First-principles data

Compound & Space group & System & Theory & Remark & Result & experiment \\
\hline
tetragonal Cu4PtO5 & P42/m, No. 84 & - & r2SCAN+U+rVV10 & - & largest local moment 0.63 Bohr magnetons; spontaneous magnetization 0.00 T; magnetic energy difference ΔE = E_other − E_FM (lowest-energy other order) -31.9 meV per magnetic atom & - \\
monoclinic Bi2IrSe5 & C2/m, No. 12 & - & r2SCAN+rVV10 & - & crystal density 8.17 g/cc; signed distance to the hull of all other phases (positive above) 88 meV per atom; cohesive energy 3.62 eV/atom & - \\
LiPtSn & P63/mmc & - & r2SCAN meta-GGA & - & relative total energy ΔE of the half-Heusler structure 81 meV per atom & - \\
FeBe3 & Pmmn & - & r2SCAN meta-GGA & - & bulk modulus K 111 GPa & - \\
orthorhombic LiCu3Mn5O12 & I212121, No. 24 & - & r2SCAN+U & - & heat of formation -1.65 eV/atom & - \\
monoclinic MgVSi2O6 & C2/c, No. 15 & - & r2SCAN+U & - & largest local moment 2.28 Bohr magnetons; spontaneous magnetization 0.00 T; magnetic energy difference ΔE = E_other − E_FM (lowest-energy other order) -3 meV per magnetic atom & - \\
monoclinic LaSc3O6 & Pc, No. 7 & - & r2SCAN meta-GGA & - & crystal density 4.99 g/cc; signed distance to the hull of all other phases (positive above) 65 meV per atom; cohesive energy 7.09 eV/atom & - \\
orthorhombic YFeOs & Cmcm, No. 63 & - & r2SCAN meta-GGA & - & shear modulus G 58 GPa; modulus of elasticity in tension 154 GPa & - \\
anatase hafnia & - & - & r2SCAN+U & - & crystal density 8.32 g/cc & HfO2 (phase not stated): density 10.2 g/cm³ \\
hexagonal CoFeSc2AlO7 & P63mc, No. 186 & - & r2SCAN+U & - & volume per atom 11.0 Å³ per atom & - \\
Li3Mn(CO3)2(O2) & P-1 & - & r2SCAN+U & - & largest local moment 3.41 Bohr magnetons; spontaneous magnetization 0.00 T; magnetic energy difference ΔE = E_other − E_FM (lowest-energy other order) -1 meV per magnetic atom & - \\
monoclinic FeGaGe2 & C2/m, No. 12 & - & r2SCAN meta-GGA & - & crystal density 6.76 g/cc; signed distance to the hull of all other phases (positive above) 287 meV per atom; cohesive energy 3.59 eV/atom; density of states at the Fermi level 0.39 per eV per atom & - \\
orthorhombic Pt9Si & Cmcm, No. 63 & - & r2SCAN meta-GGA & - & volume per atom 15.5 Å³ per atom & - \\
trigonal Zr2TiCo3NiSn3 & P3m1, No. 156 & - & DFT (PBEsol) & the magnetic order is undecided & net magnetization 0.10 μB per atom & - \\
monoclinic LiMnMoO4F & Cc, No. 9 & - & r2SCAN meta-GGA & - & E(lowest non-altermagnetic order) − E(lowest altermagnetic order) -2.7 meV per magnetic atom & - \\
monoclinic Ni2Sc2Te5 & P21/m, No. 11 & - & r2SCAN+rVV10 & - & volume per atom 25.8 Å³ per atom & - \\
triclinic ZnFeAl2Te6 & P-1, No. 2 & - & r2SCAN+rVV10 & the magnetic order is undecided & net magnetization 0.02 μB per atom & - \\
monoclinic LiGeSe & C2/c, No. 15 & - & r2SCAN+rVV10 & - & crystal density 4.04 g/cc; signed distance to the hull of all other phases (positive above) 69 meV per atom; cohesive energy 3.54 eV/atom; density of states at the Fermi level 0.01 per eV per atom & - \\
orthorhombic AlGe4 & Cmmm, No. 65 & - & r2SCAN meta-GGA & - & net magnetization 0.00 μB per atom & - \\
SrCu2(BO3)2 & I-42m & - & a study of an altermagnet's splitting in HSE06 (with r2SCAN+U's k-mesh correction) & from a coarse k-mesh & HSE06-calculated average altermagnetic (AM) splitting of opposite-spin bands 0.047 eV & - \\
hexagonal Ti7Co5B6 & P6/mmm, No. 191 & - & r2SCAN meta-GGA & - & crystal density 5.92 g/cc; signed distance to the hull of all other phases (positive above) 160 meV per atom; cohesive energy 5.78 eV/atom; density of states at the Fermi level 0.54 per eV per atom & - \\
hexagonal Zr9C & P63/mmc, No. 194 & - & r2SCAN meta-GGA & - & volume per atom 21.7 Å³ per atom & - \\
B6P & Cmce & - & HSE06 hybrid DFT & - & computed band gap 3.62 eV & B6P (R-3m): band gap 3.3 eV (300 K, indirect) \\
CuFe2O2F4 & P42/mnm & (103) surface & r2SCAN+rVV10 & - & ionization potential (IP) 6.74 eV & - \\